formula & symmetry & case & method & remark & result \\
\hline
amorphous In-Zn mixed oxide with a molar In-to-Zn ratio of 1:2 & - & O atom (bonded to 2 In and 1 Zn; 3.03 Å from the defect) at interstitial H (charge -1; as a hydroxyl; nearest metals Zn at 2.4 Å, In at 2.5 Å, Zn at 2.6 Å, In at 2.7 Å and Zn at 2.7 Å) & r2SCAN & such values missed their lab check; a learned potential made the glass; it may ionize in a larger cell; metals trap two of the electrons, and in HSE06 such forms are almost never as stable as charge +1 & C_Q(¹⁷O) 2.72 MHz; EFG asymmetry parameter η 0.70 \\
an adlayer of OH on Al-terminated Ni2Al3(10-11) & - & 1.21 nm² cell & rev-vdW-DF2 & not checked against measurements; the surface itself rearranges; at best metastable in rev-vdW-DF2 & integral formation energy per adsorbate at 14.1 nm⁻², H2O(g)/H2(g) references -1.54 eV; integral formation energy per adsorbate at 14.9 nm⁻², H2O(g)/H2(g) references -1.50 eV; integral formation energy per adsorbate at 16.5 nm⁻², H2O(g)/H2(g) references -1.41 eV; integral formation energy per adsorbate at 17.4 nm⁻², H2O(g)/H2(g) references -1.33 eV \\
gas-phase dissociative electron attachment e⁻ + NbCl5(PMe3) → NbCl5⁻ + PMe3 & - & - & ωB97M-V//ωB97X-D3(BJ) & not checked against measurements; far from the other functionals & 0 K thermochemical threshold energy -2.10 eV \\
initial intermediate in aqueous-phase Al–P bond breaking by HCl in the Al(OH)2(H2O)–PH2 cluster model of AlP & - & 3 further explicit waters, etchant at 1 mol/L, its parts already together, a path on which the metal first binds the new group; at this point: with the bond whole and a new group other than water on the metal & B3LYP-D4/C-PCM & - & aluminum–phosphorus separation along the bond to the leaving group 2.355 Å; Al–Cl bond distance (new bond) 2.193 Å; bond angle between the newly attached and departing groups 108 ° \\
Au (gold) & Fm-3m & (110) face, 16.0 Å slab, with a stepped cut in a cell of 2.92 × 8.25 Å, for the Au atom 1.13 Å below the outermost atom & r2SCAN & - & Bader effective charge Q -0.01 e; closest Au–Au separation 2.795 Å \\
aqueous-phase Si–C bond cleavage by H2O in Si(OH)3-CH2SiH3 (SiC or SiCO cluster model) & - & 6 further explicit waters, in pure water, associative path & ωB97M-V/C-PCM//B3LYP-D4 & this method missed its lab check; the change with temperature is unreliable & log10 of the per-bond transition state theory rate in s⁻¹ at 80 °C in pure H2O -16.2; log10 of the per-bond transition state theory rate in s⁻¹ at 160 °C in pure H2O -12.8 \\
initially bare 4H-SiC(11-20), after adsorbing 7.5 HBr per nm² & - & removal of one surface atom as CBr4(g), 1.07 nm² cell & r2SCAN+rVV10 & not checked against measurements; an upper bound & removal energy at the easiest site found, with any ligands taken from the surface 11.23 eV \\
ZrO2 (polar orthorhombic, No. 29) doped with Y on 3.12% of cation sites and H on 1.56% of anion sites & - & stress-free, one quasi-random Zr31YO63H cell, uniform polarization reversal with the polar and spacer layers swapping roles & r2SCAN & not checked against measurements & ferroelectric switching energy barrier 43.4 meV per formula unit; energy difference between the reversed and initial states at fixed dopant positions 10.8 meV per formula unit; half the switched polarization along c 50.0 μC cm⁻² \\
SiH3N(CH3)2 adsorbed on Si-terminated MnP-type RhSi(011) (axes b < a < c) precovered with 3.8 CH2CHCH2 per nm² & - & 1.58 nm² cell & rev-vdW-DF2 & the layer rearranges into a higher form than its reference, and a lower one may exist; an adsorbed state may be short-lived; it may split as it lands; the layer has a lower arrangement that the search missed & longest Si-H bond length in the adsorbate 1.81 Å \\
two-layer WSSe stack with atomic planes Se, W, S, S, W, Se from bottom to top, under interlayer sliding from AbA BcB into AbA CaC stacking & - & at -4% biaxial strain, sites lettered from the bottom, anions in capitals & LDA & not checked against measurements & strained lattice constant a (fixed at the isolated layer's value at this strain) 3.063 Å; change in the electrostatic potential step (top vacuum minus bottom vacuum) 155.7 mV; switchable 2D sheet polarization (half the size of the change in dipole per area normal to the plane) 0.689 pC/m; E_barrier for interlayer sliding 16.38 meV per unit cell; areal sliding energy barrier 2.015 meV Å⁻²; interlayer shear strength 585 MPa \\
second transition state in the aqueous cleavage of the Si-O bond of SiH2(SiH3)-OH (a cluster model of silicon) by acid hydrolysis with H3O⁺ & - & 3 further explicit waters, etchant at 1 mol/L, associative path; at this point: Si-O breaks and H transfer & B3LYP-D4/C-PCM & - & silicon–oxygen separation along the bond to the leaving group 2.567 Å; absolute value of the imaginary frequency 381 cm-1 \\
gas-phase ligand exchange Pt(CH3)3Cp + Al(CH3)3 → Pt(CH3)4 + Al(CH3)2Cp & - & - & PBE0-D3(BJ)//ωB97X-D3(BJ) & not checked against measurements & heat of reaction ΔH at 298 K 119.2 kJ mol⁻¹ \\